We ran r2SCAN on the Mn-doped Σ17(530)[001] symmetric tilt grain boundary in bcc Mo (boundary loaded with 1.15 solute atoms per nm²) (remark: this method missed its lab check) and found that its segregation energy from its most stable site in bulk Mo (negative if bound) (most stable site) is -0.41 eV.